According to r2SCAN+D3(BJ), MoSe4Ta [Pmma, #51] has a formation enthalpy of -0.8 eV/atom.
According to optPBE-vdW, Ag3CuGe2Se8Zn2 [C2, #5] (remark: doubtful: it includes the strain energy of another functional's geometry) has a formation enthalpy of -0.3 eV/atom.
At the r2SCAN meta-GGA level, AuGa [Pnma, #62] shows a formation enthalpy of -0.2 eV/atom.
At the HSE06 hybrid DFT level, Ag2GeS4Sr [Pmn2_1, #31] shows a formation enthalpy of -0.8 eV/atom.
According to r2SCAN+SOC, Ca3Pt4Ga2 [C2/m] (remark: doubtful: it includes the strain energy of another functional's geometry) has a formation enthalpy of -0.9 eV/atom.
According to r2SCAN+D4, AlGa5P6Si6 [Cm, #8] has a formation enthalpy of -0.3 eV/atom.
At the r2SCAN meta-GGA level, BaLa3 [R-3m, #166] shows a formation enthalpy of 0.1 eV/atom.
According to DFT-LDA, BaBiCuSe3 [P2_1/m, #11] (remark: doubtful: it includes the strain energy of another functional's geometry) has a formation enthalpy of -0.9 eV/atom.
At the DFT-LDA level, Ag2CdS2SeSnTe [Cm, #8] shows a formation enthalpy of -0.3 eV/atom.
According to PET-MAD-S 1.6 (machine-learned potential), Ag3Al2Cu2 [R3m, #160] has a formation enthalpy of 0.0 eV/atom.
At the DFT-LDA level, ordered InP0.25As0.5Sb0.25 [I-42m, #121] (remark: doubtful: it includes the strain energy of another functional's geometry) shows a formation enthalpy of -0.2 eV/atom.
According to rVV10, ordered Hf0.5Ti0.5Se1.75Te0.25 [Pm, #6] has a formation enthalpy of -1.1 eV/atom.
According to MS-B86bl, Cu4Si4Y3 [Immm, #71] (remark: doubtful: it includes the strain energy of another functional's geometry) has a formation enthalpy of -0.6 eV/atom.
According to rev-vdW-DF2, Rh2Ta [Cmmm, #65] (remark: doubtful: it includes the strain energy of another functional's geometry) has a formation enthalpy of -0.6 eV/atom.
At the DFT-LDA level, ScNi2Cu4 [I4/mmm] (remark: doubtful: it includes the strain energy of another functional's geometry) shows a formation enthalpy of -0.2 eV/atom.
According to PET-OMat-S (machine-learned potential), Y4RuNi3 [P4/mmm] has a formation enthalpy of -0.4 eV/atom.